Calculated properties

We ran BEEF-vdW on Cu3Te2 (space group Cmcm) (on the lattice of Pd3Te2) and found that its electronic density of states near the Fermi level (within about 0.2 eV) is 0.578 states/eV per atom.

When the yttrium lutetium lanthanum oxide YLuLa2O6 (space group P-3m1) is calculated with SG4 (remark: without LO-TO splitting), the highest Γ-point phonon frequency is 571 cm^-1.

We ran vdW-DF-cx on BaSrRhH5 (space group Imm2) (-1.2% uniaxial strain along [100]) and found that its mean atomic volume is 14 Å³ per atom.

When the zirconium tantalum carbide Zr3Ta4C7 (space group R3m) (biaxial ε_∥ = -3%, (0001) plane) is calculated with MACE-MPA-0 (machine-learned potential), the energy relative to the unstrained structure is 44.17 meV/atom and the avg. in-plane stress (+ = tension) is -20.42 GPa.

We ran N12-SX on Ca2WSeO8 (space group P2/c) (uniaxial [100] strain of +1.5%) and found that its computed VBM–CBM gap is 6.0 eV.

When intermetallic Mn2FePd6 (space group Fmmm) (shear strain of +4.5% between the [100] and [010] directions) is calculated with r2SCAN meta-GGA (remark: not the ground state), the magnetization M is 1.5 μB/atom.

We ran BLYP on intermetallic LiHfPd2 (space group Fm-3m) and found that its electronic density of states near the Fermi level (within about 0.2 eV) is 0.620 states/eV per atom, its average band velocity magnitude at E_F is 5.609 10⁵ m/s, its VRH shear modulus G is 17.85 GPa, its Young's modulus (Voigt–Reuss–Hill average) is 50.83 GPa, its elastic stiffness c11 is 133.1 GPa and its elastic stiffness c12 is 99.81 GPa.

We ran r2SCAN meta-GGA on InGaB5Sb7 (space group R3m) and found that its D_calc is 5.868 g/cm³, its mean nearest-neighbour distance is 2.346 angstrom, its cell length a is 3.732 angstrom, its unit cell dimension c is 76.80 angstrom and its B-site bond length averaged over the 4 nearest neighbours is 2.283 angstrom.

We ran DFT (PBEsol) on the sodium gold sulfide NaAuS (space group P63/mmc) and found that its mean atomic volume is 21 Å³ per atom.

When Cs2CuBrCl6 (space group I4/mmm) (+3% shear strain between [001] and [100]) is calculated with HSE06 hybrid DFT, the computed minimum direct band gap is 1.547 eV, the hole effective mass m_h* harmonically averaged over directions is 0.997 m₀, the energy relative to the unstrained structure is 0.130 meV/atom and the shear stress τ is 0.053 GPa.

When Ba2Sr2TiGeS8 (space group Pm) (on the lattice of Ba2Sr2PbGeS8) is calculated with HSE06 hybrid DFT, the mean nearest-neighbour distance is 2.479 angstrom and the Ti-site bond length averaged over the 4 nearest neighbours is 2.245 angstrom.

When intermetallic Co2AuSn (space group P4/mmm) (biaxial ε_∥ = +2%, (100) plane) is calculated with LDA (VWN), the electronic density of states near the Fermi level (within about 0.2 eV) is 0.973 states/eV per atom, the average band velocity magnitude at E_F is 1.755 10⁵ m/s, the spin polarization ratio near the Fermi energy is -68.80 % and the maximum local spin moment is 0.660 μB.

When Ta5Bi (space group Cmmm) is calculated with BEEF-vdW, the electronic density of states near the Fermi level (within about 0.2 eV) is 0.729 states/eV per atom.

We ran r2SCAN meta-GGA on intermetallic V3NbRu2 (space group P4/mmm) and found that its electronic density of states near the Fermi level (within about 0.2 eV) is 1.057 states/eV per atom, its VRH shear modulus G is 66.44 GPa, its Young's modulus (Voigt–Reuss–Hill average) is 182.2 GPa, its elastic stiffness c11 is 339.0 GPa, its elastic stiffness c12 is 210.0 GPa and its elastic stiffness c13 is 163.6 GPa.

We ran r2SCAN+D3(BJ) on HfTiVTe6 (space group P3m1) (-1.6% biaxial strain in the (0001) plane) and found that its magnetization M is 0.1 μB/atom.

When the calcium lanthanum iron germanide CaLaFe4Ge4 (space group P4/mmm) is calculated with DFT (PBEsol), the ΔE_f is -0.4 eV per atom.